Computed values

We ran HSE06 on r2SCAN+rVV10 geometries on wurtzite GaN with Ca on 12.5% of the cation sites and Zr on 12.5% of the cation sites (stress-free, one quasi-random Ga36Ca6Zr6N48 cell, uniform polarization reversal through the layered hexagonal structure) and found that its theoretical bandgap energy (at the transition state) is 2.31 eV.

We ran r²SCAN on h-BN-like AlN with 33.3% Lu substitution on the cation sublattice, layers constrained to be planar (wz (0001) in-plane lattice, ε_∥ = -3%, 1 SQS, Al₃₂Lu₁₆N₄₈) (remark: the same calculation in HSE06 missed its lab check) and found that its theoretical bandgap energy (counting any defect levels) is 2.60 eV.

We ran rev-vdW-DF2 with spin-orbit coupling on a 5-layer stack of BN in Ab Ca Ac Ca Ab stacking (sites lettered from the bottom, anions in capitals) (remark: not checked against measurements) and found that its theoretical bandgap energy is 4.26 eV.

When P42/nmc-phase ZrO₂ whose cation sites are 3.12% Mg and whose O sites are 1.56% vacant, the vacancies compensating the dopant (in-plane cell vectors of the polar phase's (111) plane scaled by +1% biaxial strain, own orientation of lowest energy, one special quasi-random Zr₃₁MgO₆₃ cell) is calculated with GGA-PBEsol (remark: not checked against measurements), the theoretical bandgap energy (counting any defect levels) is 3.97 eV.

We ran HSE on P42/nmc-phase ZrO₂ whose cation sites are 6.25% Yb and whose O sites are 1.56% vacant, the vacancies compensating the dopant (zero stress, one Zr₃₀Yb₂O₆₃ special quasirandom structure (SQS)) (remark: not checked against measurements; 4f levels left out) and found that its theoretical bandgap energy (counting any defect levels) is 5.67 eV.

When HfO₂:Al (Pca2₁, 6.25% cation-site substitution, 1.56% of O sites vacant for charge balance) ((111) film biaxially strained by +1%, one Hf₃₀Al₂O₆₃ SQS, P reversal in 32 f.u., lowest path found, path unconstrained) is calculated with HSE06 on r2SCAN+rVV10 geometries, the theoretical bandgap energy (at the transition state) is 5.69 eV.

We ran HSE on tetragonal (P42/nmc) Hf0.5Zr0.5O2 with Al on 12.5% of the cation sites, Ti on 6.25% of the cation sites and compensating vacancies on 3.12% of the O sites (stress-free, one quasi-random Hf13Zr13Al4Ti2O62 cell) (remark: not checked against measurements; the tetragonal cell is distorted, and is tetragonal only on average) and found that its theoretical bandgap energy (counting any defect levels) is 5.00 eV.

We ran GGA-PBEsol on substoichiometric antipolar Pbca Hf₀.₇₅Zr₀.₂₅O₂ missing 4.69% of its oxygen atoms, with the vacancies uncompensated (zero stress, one Hf₂₄Zr₈O₆₁ special quasirandom structure (SQS)) (remark: not checked against measurements) and found that its theoretical bandgap energy (counting any defect levels) is 1.01 eV.

We ran GGA-PBEsol on monoclinic (P21/c) ZrO2 with Sr on 3.12% of the cation sites and Ta on 6.25% of the cation sites (stress-free, one quasi-random Zr29Ta2SrO64 cell) (remark: not checked against measurements) and found that its theoretical bandgap energy (counting any defect levels) is 3.50 eV.

When Pbcn-phase HfO₂ with Sr substituting 3.12% of the cations, compensated by O vacancies at 1.56% of O sites (in-plane cell vectors of the polar phase's (001) plane scaled by -3% biaxial strain, own orientation of lowest energy, one special quasi-random Hf₃₁SrO₆₃ cell) is calculated with HSE06 on r2SCAN+rVV10 geometries (remark: not checked against measurements), the theoretical bandgap energy (counting any defect levels) is 5.25 eV.

We ran DD-PBE0 on r2SCAN+rVV10 geometries on Ruddlesden-Popper Sr3Hf2O7 ((001) film at -2% biaxial strain, space group C2/c) (remark: not checked against measurements) and found that its theoretical bandgap energy is 6.51 eV.

When zinc blende Al0.67Sc0.33N with compensating vacancies on 4.17% of the cation sites and compensating vacancies on 4.17% of the N sites (stress-free, one quasi-random Al30Sc16N46 cell) is calculated with HSE06 on r2SCAN+rVV10 geometries (remark: this method missed its lab check), the theoretical bandgap energy (counting any defect levels) is 2.34 eV.

We ran GGA-PBEsol on monoclinic (P21/c) ZrO2 (clamped to the polar phase's (001) plane at -2% biaxial strain, in its own lowest orientation) (remark: not checked against measurements) and found that its theoretical bandgap energy is 3.63 eV.

When ZrO₂:Gd (Pca2₁, 6.25% cation-site substitution, 1.56% of O sites vacant for charge balance) (in-plane cell vectors of the polar phase's (001) plane scaled by -2% biaxial strain, own orientation of lowest energy, one special quasi-random Zr₃₀Gd₂O₆₃ cell) is calculated with DFT-LDA (remark: not checked against measurements; 4f levels left out), the theoretical bandgap energy (counting any defect levels) is 3.49 eV.

We ran HSE on strontium- and tin-codoped wurtzite GaN, with 12.5% and 12.5% of cation sites occupied, respectively (zero stress, one Ga₃₆Sr₆Sn₆N₄₈ special quasirandom structure (SQS)) (remark: this method missed its lab check) and found that its theoretical bandgap energy (counting any defect levels) is 1.33 eV.

When monoclinic P21/c Hf₀.₅Zr₀.₅O₂ with 6.25% cation-site Lu doping and 1.56% of O sites vacant for charge compensation (zero stress, one Hf₁₅Zr₁₅Lu₂O₆₃ special quasirandom structure (SQS)) is calculated with HSE (remark: not checked against measurements), the theoretical bandgap energy (counting any defect levels) is 5.00 eV.

We ran HSE06 on r2SCAN+rVV10 geometries on La-doped zinc-blende Al₀.₇₅Sc₀.₂₅N (2.08% of cations replaced) (zero stress, one Al₃₅Sc₁₂LaN₄₈ special quasirandom structure (SQS)) (remark: this method missed its lab check) and found that its theoretical bandgap energy (counting any defect levels) is 3.66 eV.

When a parallel bilayer of WSi2N4 on MoSi2N4 in AbBcBbA BcCaCcB stacking (stacking notation starts at the bottom, capitals mark anions, common in-plane lattice imposed on the layers) is calculated with rev-vdW-DF2 with spin-orbit coupling (remark: not checked against measurements), the theoretical bandgap energy is 1.65 eV.

We ran HSE06 on r2SCAN+rVV10 geometries on layered hexagonal (held flat) GaN with Sc on 25% of the cation sites, with the dopants filling adjacent basal planes in turn (stress-free, Ga36Sc12N48 cell) (remark: this method missed its lab check) and found that its theoretical bandgap energy (counting any defect levels) is 2.39 eV.

We ran HSE06 on r2SCAN+rVV10 geometries on antipolar orthorhombic (Pbca) Hf0.5Zr0.5O2 with In on 6.25% of the cation sites and Ta on 6.25% of the cation sites (stress-free, one quasi-random Hf14Zr14In2Ta2O64 cell) (remark: not checked against measurements) and found that its theoretical bandgap energy (counting any defect levels) is 5.35 eV.

We ran HSE06 on r2SCAN+rVV10 geometries on wurtzite-structure GaN with 16.7% of its cation sites occupied by Lu ((0001) film, in-plane biaxial strain -2%, a single quasi-random Ga₄₀Lu₈N₄₈ configuration) (remark: this method missed its lab check) and found that its theoretical bandgap energy (counting any defect levels) is 3.43 eV.

We ran DD-PBE0 on r2SCAN+rVV10 geometries on rutile TiO₂ with 1 Ti replaced by Mg and 1 oxygen vacancy in a supercell of 8 formula units (most stable configuration found, (110)-oriented film pseudomorphic on RuO₂, P1 symmetry) (remark: not checked against measurements; for one orientation of the dopants) and found that its theoretical bandgap energy is 3.57 eV.

We ran DFT-LDA on wurtzite-structure GaN with 16.7% of its cation sites occupied by Yb (zero stress, one Ga₄₀Yb₈N₄₈ special quasirandom structure (SQS)) (remark: the same calculation in HSE06 missed its lab check; 4f levels left out) and found that its theoretical bandgap energy (counting any defect levels) is 2.17 eV.

When polar orthorhombic Hf₀.₅Zr₀.₅O₂ with Ce substituting for 6.25% of the cations (biaxially strained (0%) (001) film, single Hf₁₅Zr₁₅Ce₂O₆₄ SQS, coherent polarization reversal, O-crossing path through Pbcm (cation planes traversed)) is calculated with HSE06 on r2SCAN+rVV10 geometries, the theoretical bandgap energy (at the transition state) is 3.96 eV.